DFT results

When TiO2 [I41/amd] (anatase structure, in shear on (010) along [100], other stresses relaxed) is calculated with DFT (r2SCAN), the strain energy at 1.4% shear strain is 0.5 meV/atom, the strain energy at 3.5% shear strain is 2.9 meV/atom, the strain energy at 7% shear strain is 11.4 meV/atom, the strain energy at 10.5% shear strain is 25.7 meV/atom and the strain energy at 14% shear strain is 45.8 meV/atom.

We ran DFT (r2SCAN) on cubic niobium nitride (NbN) [Fm-3m] (equitriaxial tensile stress state) (remark: in r2SCAN the structure is unstable, or nearly so, even before it's strained) and found that its E_strain at 12% mean linear strain is 953.9 meV/atom, its E_strain at 14% mean linear strain is 1222.0 meV/atom, its E_strain at 16% mean linear strain is 1503.6 meV/atom, its E_strain at 18% mean linear strain is 1794.7 meV/atom and its E_strain at 20% mean linear strain is 2091.6 meV/atom.